Calculated properties

compound, symmetry, case, functional, result
cubic Pt6Mg2B, "Fm-3m, no. 225", "substitutional Ca impurity at the Mg site (Ca_Mg), 1 of 8 replaced", r²SCAN, lattice constant a 8.111 Å; mean distance from the doped site to its 12 nearest neighbours 2.928 Å; change in volume per atom 1.088 %
orthorhombic AlGa2Ca5, "Fmmm, no. 69", "substitutional In impurity at the Ga site (In_Ga), 1 of 8 replaced", r²SCAN, lattice constant a 11.41 Å; lattice constant b 11.39 Å; lattice constant c 14.87 Å; mean distance from the doped site to its nearest neighbour 2.640 Å; change in volume per atom 1.064 %
Mg7AgSi4, Cm, far pair, r²SCAN, lattice constant a 14.02 Å; lattice constant b 8.207 Å; lattice constant c 10.60 Å; shortest distance between the two Ag atoms 4.104 Å
rhombohedral Zn4Cd8Mg4PTe15, "R3m, no. 160", -, r²SCAN, lattice constant a 8.963 Å; lattice constant c 44.72 Å